formula, space group, case, theory, remark, migration volume (positive if pressure raises the barrier) [Å³], slope of the migration barrier with tensile biaxial strain in the (001) plane (minimum over orientations) [meV/%], slope of the migration barrier with tensile biaxial strain in the (001) plane (maximum over orientations) [meV/%], slope of the migration barrier with tensile strain under uniaxial stress along [110] (minimum over orientations) [meV/%], slope of the migration barrier with tensile strain under uniaxial stress along [110] (maximum over orientations) [meV/%]
zinc-blende AlAs, F-43m, "In migration by the vacancy mechanism, path: the lowest for long-range travel, on Al's site, paired with a vacancy of Al, charge -3", r2SCAN, a rival form or path lies close; not checked against measurements, -3.4, -43, 117, -22, 79